Formula & Space group & Case & Theory & Theoretical E$_{gap}$ [eV] & experiment \\
\hline
hexagonal tungsten disilicide & P6$_{2}$22, no. 180 & - & HSE06 & 0.46 & WSi2 (hexagonal, P6222): band gap = 0.4 eV (film, resistivity vs temperature) \\
Hg$_{4}$Ga$_{4}$SSe$_{7}$ & P3m1, no. 156 & P = 2 GPa & AM05 & 0.00 & - \\